Calculated properties

Zr₂CrFe₃ (R3̄m, No. 166)
functional: SevenNet-0 (machine-learned potential)
remark: not the ground state
elastic tensor component C44: 40.45 GPa
highest phonon frequency at q = 0 for the cell used in the calculation: 300.8 1/cm
Poisson's ratio ν_H in the Hill approximation: 0.351
longitudinal sound velocity v_l (polycrystalline): 5.064 km s⁻¹
transverse sound velocity v_t of the polycrystalline aggregate: 2.429 km s⁻¹
θ_D from elastic constants: 332.6 K

TiNbMoZn (P4mm), -3% uniaxial strain along [001]
functional: hybrid DFT (HSE06)
remark: without LO-TO splitting
highest optical phonon frequency at Γ: 301 1/cm

Ta₅V (P4/mmm, No. 123)
functional: DFT (r2SCAN)
volume: 17.3 Å3/atom

La₃Ag₂Al (P3̄m1, No. 164)
functional: PET-OMAD-S (machine-learned potential)
formation energy: -0.36 eV/atom

Zr₃Ti (Pm3̄m, No. 221)
functional: PET-OMAD-S (machine-learned potential)
highest phonon frequency at q = 0 for the cell used in the calculation: 154.0 1/cm
ΔH_mix from the Fm3̄m end members Zr and Ti: 28.31 meV per atom

Ti₃Co (Immm, No. 71)
functional: hybrid DFT (HSE06)
lowest optical phonon frequency at Γ (imaginary shown as negative): 157.8 1/cm

Re₄S₅Se₃ (Cm, No. 8)
functional: DFT-LDA
remark: doubtful: the cells may differ in a second way, such as a distortion that only some of them made, so their differences needn't come from the stated change
density of states within about 0.4 eV of the Fermi energy: 0.305 states/eV per atom

TiNbTa4 (F-43m)
functional: DFT (r2SCAN)
calculated density: 12.77 g/cc
mean nearest-neighbour (NN) spacing: 2.864 Å
a-axis length: 7.661 Å
mean bond length between the Ta site and its 6 nearest neighbours: 2.709 Å

Sn₂PtSeS₅ (Cm, No. 8)
functional: DD-RSH-CAM
theoretical VBM–CBM gap: 2.29 eV

AgCuAl₂S₂Te₂ (C2, No. 5)
functional: DFT (r2SCAN)
formation energy: -0.63 eV/atom

WMo₂VC₄ (Pmm2, No. 25)
functional: r2SCAN-L
density of states within about 0.2 eV of the Fermi energy: 0.455 states/eV per atom

ScLa₂Y (P4/mmm, No. 123)
functional: optB88-vdW
formation energy: 0.08 eV/atom